DFT results

(112̄0)-oriented In₂PBi surface in R3m, no. 160, 6.6 Å thick
functional: DFT-PBEsol
surface energy: 0.4 J/m2

(100)-oriented orthorhombic MgGeN₂ surface, 13.7 Å thick
functional: DFT (LDA)
IP: 5.1 eV

(100)-oriented AgKTe surface in P4/nmm, no. 129, 9.4 Å thick
functional: PBE+D3(BJ)
IP: 3.2 eV

PtRh in P4/mmm, no. 123
functional: DFT-r2SCAN
near-Fermi-level density of states (DOS, window half-width ≈ 0.4 eV): 1.540 states/eV per atom
Drude plasma energy ħω_p averaged over directions: 9.092 eV
free-carrier plasma energy in the ab plane: 8.975 eV
intraband plasma frequency ω_p (E ∥ c): 9.320 eV
orientation-averaged ρλ product: 3.360 10⁻¹⁶ Ω m²
in-plane ρλ product: 3.427 10⁻¹⁶ Ω m²

(112̄0)-oriented ordered In₀.₅Al₀.₅N surface in R3m, no. 160, 6.6 Å thick
functional: PET-OMAD-S (machine-learned potential)
surface energy: 1.5 J/m2

ordered SnS₀.₅Se₁.₅ in P1̄, no. 2, neutral V_Se (site 2 of 3), 24-atom supercell, elemental reference states
functional: PET-OMAD-S+D3(BJ) (machine-learned potential)
ΔE_f: 1.5 eV

Al₁₀WTa in P312, no. 149, neutral Ta_Al (site 2 of 5), 36-atom supercell, elemental reference states
functional: MACE-MPA-0 (machine-learned potential)
ΔE_f: -0.5 eV

(110)-oriented NaCl-type KH surface, 7.9 Å thick
functional: vdW-DF-C09
IP: 3.1 eV

AlBeB, slab model of the (110) surface, thickness of about 9 Å, with substitution of the outermost Al by Mg
functional: DFT-PBEsol
E_vac − E_F: 3.9 eV

(010)-oriented Sn₈AuNi surface in C222, no. 21, 5.7 Å thick
functional: DFT-PBEsol
remark: doubtful: the k-mesh, or the interpolation on it, may be too coarse
near-Fermi-level density of states (DOS, window half-width ≈ 0.2 eV): 0.191 states/eV per atom

Zn₃Hg₃Te₄Se₂ in Cm, no. 8
functional: DFT-PBEsol
crystallographic density D_x: 6.945 g/cc
⟨d_NN⟩: 2.580 angstrom
length of lattice vector a: 7.503 angstrom
lattice constant b: 13.02 angstrom
cell length c: 7.177 angstrom
angle between the a and c axes of the conventional cell: 90.06 °

HfNbSeSTe2, sheet
functional: DFT-r2SCAN
near-Fermi-level density of states (DOS, window half-width ≈ 0.4 eV): 0.466 states/eV per atom

ordered In₀.₅Ga₀.₅O, Cd_In in a sheet, x_Cd = 25%
functional: DFT-PBE
remark: doubtful
E_vac − E_F: 4.1 eV

(100)-oriented ordered Sn₀.₅Si₀.₅O₂ surface in P4̄2₁m, no. 113, 4.5 Å thick
functional: DFT-PBE
remark: doubtful: it includes the strain energy of another functional's geometry
surface energy: 0.5 J/m2

ordered MoTe₁.₅S₀.₅ in Cm, no. 8, 2D slab, 2-layer-thick film
functional: rVV10
cleaving energy: 0.5 J/m2

(010)-oriented FeB₄ surface in Pnnm, no. 58, 10.5 Å thick
functional: DFT-r2SCAN
remark: doubtful: it includes the strain energy of another functional's geometry
surface energy: 3.7 J/m2